First-principles data

* aluminum nitride, Ti_Al center, in its lowest form at each charge: DD-r2SCAN (remark: not checked against measurements) charge-state transition level (0/+) referenced to the VBM 3.96 eV, d(ET − EV)/dp, +1/0 level 14 meV/GPa, pressure coefficient of the depth of the (+1/0) charge transition level below the conduction band edge 30 meV/GPa
* Au substituting for Mo in free-standing monolayer 2H-MoS₂: HSE06 (remark: such values missed their lab check) charge-state transition level (−/0) referenced to the VBM 1.55 eV, charge-state transition level (−/0) under the CBM 0.68 eV, (0/-1) charge transition level relative to the vacuum level -4.83 eV, charge-state transition level (2−/−) referenced to the VBM 2.53 eV, charge-state transition level (2−/−) under the CBM -0.31 eV, (-1/-2) charge transition level relative to the vacuum level -3.84 eV
* 2H-WS2 (space group P63/mmc), Pd on W's site: HSE06 (remark: less sure for a partly filled d or f shell) charge-state transition level (−/0) referenced to the VBM 0.65 eV, charge-state transition level (−/0) under the CBM 0.94 eV
* alpha-alumina (space group R3̄c, #167), (Mg_Al + Hᵢ) complex, in its lowest form at each charge: r2SCAN (remark: one charge would lose its carrier to a band; not checked against measurements) charge-state transition level (0/2+) referenced to the VBM -0.22 eV, d(ET − EV)/dp, +2/0 level -11 meV/GPa, pressure coefficient of the depth of the (+2/0) charge transition level below the conduction band edge 60 meV/GPa
* vacancy of S beside a vacancy of S across the layer in free-standing monolayer GeS (puckered): rev-vdW-DF2 (remark: such values missed their lab check) charge-state transition level (−/0) referenced to the VBM 1.39 eV, charge-state transition level (−/0) under the CBM 0.27 eV, (0/-1) charge transition level relative to the vacuum level -3.77 eV
* monoclinic hafnium oxide (space group P2₁/c, #14), (Nᵢ + Nᵢ) complex, in its lowest form at each charge: DD-r2SCAN (remark: not checked against measurements) charge-state transition level (2+/4+) referenced to the VBM 1.41 eV, d(ET − EV)/dp, +4/+2 level 15 meV/GPa, pressure coefficient of the depth of the (+4/+2) charge transition level below the conduction band edge -7 meV/GPa
* vacant W site in freestanding monolayer WSi₂N₄: dielectric-dependent range-separated hybrid r2SCAN (remark: such values missed their lab check) charge-state transition level (−/0) referenced to the VBM 1.54 eV, charge-state transition level (−/0) under the CBM 1.72 eV, (0/-1) charge transition level relative to the vacuum level -4.26 eV, charge-state transition level (2−/−) referenced to the VBM 2.47 eV, charge-state transition level (2−/−) under the CBM 0.79 eV, (-1/-2) charge transition level relative to the vacuum level -3.32 eV
* ordered Sc₀.₁₂₅Al₀.₈₇₅N (space group Cm, #8), Mo_Al center, an ordered alloy, on the 2a site with 4 N neighbours at a mean 1.91 Å: HSE06 (remark: less sure for a partly filled d or f shell; the host's gap may be too narrow) charge-state transition level (−/0) referenced to the VBM 4.00 eV, charge-state transition level (−/0) under the CBM 1.38 eV
* gallium arsenide, P_Ga center, in its lowest form at each charge: HSE06 (remark: the same atoms are lower as another defect) charge-state transition level (0/+) referenced to the VBM 0.91 eV, d(ET − EV)/dp, +1/0 level -23 meV/GPa, pressure coefficient of the depth of the (+1/0) charge transition level below the conduction band edge 140 meV/GPa
* silicon carbodiimide nitride (space group Aea2, #41), As_Si center: DD-RSH-CAM (remark: this method missed its lab check) charge-state transition level (−/+) referenced to the VBM 3.72 eV, charge-state transition level (−/+) under the CBM 3.74 eV
* aluminum arsenide, Tiᵢ center: DD-RSH-CAM (remark: a lower state may be missing; less sure for a partly filled d or f shell; this method missed its lab check) charge-state transition level (+/2+) referenced to the VBM 0.93 eV, charge-state transition level (+/2+) under the CBM 1.30 eV
* gallium nitride, (O_N + V_Ga) complex, in its lowest form at each charge: r2SCAN (remark: the spin is unsure; not checked against measurements) charge-state transition level (−/0) referenced to the VBM 1.00 eV, d(ET − EV)/dp, 0/-1 level -1 meV/GPa, pressure coefficient of the depth of the (0/-1) charge transition level below the conduction band edge 37 meV/GPa